Simulation summary

Cl4HfI2Tl2 [C2/m] | DFT (PBEsol) | shear sound speed (polycrystalline) 0.947 km/s | ΘD (elastic) 100.5 K
AuBaScTe3 [P21/m] | HSE06 hybrid DFT | unit-cell parameter a 8.826 Å | b-axis lattice constant 4.380 Å | unit-cell parameter c 10.06 Å | theoretical density 6.766 g cm⁻³ | avg. NN distance rNN 2.958 Å | β (conventional cell) 105.8 deg
As3PSe6 [Cm] | rev-vdW-DF2 (remark: doubtful: the cell and its end members may not have kept one structure) | energy of mixing ΔE_mix (reference states: P2Se3 and As2Se3, both in space group C2/m) 5.244 meV/atom
Ag2GeHgTe4 [I-4], cobalt at the silver position (site 1 of 2), sublattice concentration 1/8 | r2SCAN meta-GGA (remark: doubtful: the moment doesn't fit the electron count, so bands are partly filled on this k-mesh) | total spin magnetic moment of the cell 2.37 μB | max. atomic spin moment ms 2.135 μB
GaTaV2 [P4/mmm], tin at the gallium position, 12.5% Sn substitution | OFR2 | density of states within about 0.4 eV of the Fermi energy 0.859 states/eV per atom
MgS3Y2 [P-3m1], (11-20) surface plane, t_film = 7.6 Å | MS0 | WF 2.43 eV
NiRh4Zn [C2/m], (010) surface plane, t_film = 3.9 Å | r2SCAN meta-GGA | computed band gap 0.00 eV
HgS2SeZn2 [P3m1], aluminum at the mercury position, sublattice concentration 1/4 | r2SCAN meta-GGA | unit-cell parameter a 3.975 Å | unit-cell parameter c 9.842 Å | average bond length at the dopant site (4 nearest neighbors) 2.278 Å | change in cell volume per atom -0.946 %
AgDyTe2 [P-421m], (001) surface plane, t_film = 4.7 Å | LDA+U | max. atomic spin moment ms 4.958 μB
Mg3S2Se [Cc], (010) surface plane, t_film = 18.3 Å | SCAN+rVV10 | specific surface energy 0.69 J/m²
Nb8W [I4/mmm] | HSE06 hybrid DFT | computed band gap 0.00 eV
Cu8Ge2La4P5Sb [Fmm2] | r2SCAN meta-GGA | heat of formation -0.74 eV per atom
Hg3S2Se [P3m1], (11-20) surface, 8.4 Å film | HSEsol+SOC (remark: doubtful: the cells may differ in a second way, such as a distortion that only some of them made, so their differences needn't come from the stated change) | computed smallest direct gap 1.387 eV
CuIn2 [Fm-3m] | PET-MAD-S 1.6 (machine-learned potential) | VRH shear modulus G 28.54 GPa | E_Hill 74.45 GPa | second-order elastic constant C11 98.33 GPa | second-order elastic constant C12 45.96 GPa | second-order elastic constant C44 30.22 GPa | Poisson's ratio (Hill) 0.304
CoSSe [P3m1], 2D sheet, 2-layer-thick film | r²SCAN+rVV10 (remark: doubtful) | WF 5.61 eV
sodium thiocarbonate [C2/c], neutral lithium at an interstitial site, 36-atom host supercell | DFT (PBEsol) | computed largest energy gap near the Fermi level 1.170 eV | computed occupied-unoccupied gap 0.000 eV
Pt3Sn2 [Cmcm], indium at the tin position (7-fold site), sublattice concentration 1/12 | DFT (PBEsol) | density of states within about 0.4 eV of the Fermi energy 0.394 states/eV per atom
Na3ScF6 [P21/c], (001) surface, 16.2 Å film | r²SCAN+D3(BJ) | specific surface energy 0.64 J/m²
GeHf2 [P-62m] | DFT (PBEsol) | density of states within about 0.4 eV of the Fermi energy 0.536 states/eV per atom
D011 nickel trialuminide, arsenic at the aluminum position (3-fold site), sublattice concentration 1/24 | optB88-vdW (remark: doubtful: it includes the strain energy of another functional's geometry) | substitutional energy 0.87 eV
Al2AsGa4Sb5 [P1], tin at the gallium position (site 2 of 4), sublattice concentration 1/12 | HSE06 hybrid DFT | computed largest energy gap near the Fermi level 0.218 eV | computed occupied-unoccupied gap 0.000 eV
CaIrSn [P4/nmm], (100) surface plane, t_film = 4.4 Å | r2SCAN meta-GGA | WF 3.38 eV
Cd3Pb4SeTe6 [P-1], neutral hydrogen at an interstitial site, 28-atom host supercell, chemical potentials taken from the elemental phases | vdW-DF3-opt1 (remark: doubtful: it includes the strain energy of another functional's geometry) | defect formation enthalpy ΔHf 1.00 eV
C6CuFeK2N6 [P-1] | HSE06 hybrid DFT | computed occupied-unoccupied gap 3.370 eV | max. atomic spin moment ms 0.773 μB